First-principles data

Crystal  Case  Method  Remark  Initial-state O 1s binding energy relative to the average for oxygen in the defect-free film [eV]  Defect-induced initial-state shift in the O 1s binding energy of the same atom [eV]
reduced-density amorphous InGaZnO4 (ρ = 5.24 g cm⁻³)  O atom (bonded to 1 In, 1 Ga and 1 Zn; 3.82 Å from the defect) at interstitial H (charge -1; as a hydroxyl; nearest metals Ga at 2.3 Å, Zn at 2.6 Å, Ga at 2.7 Å, Ga at 3.0 Å and In at 3.6 Å)  r2SCAN  not checked against measurements; a learned potential made the glass; metals trap two of the electrons, and in HSE06 such forms are almost never as stable as charge +1; without the cell's charged background, about 0.2 eV higher per unit of positive charge; with the core hole its sign may differ  -0.45  -1.08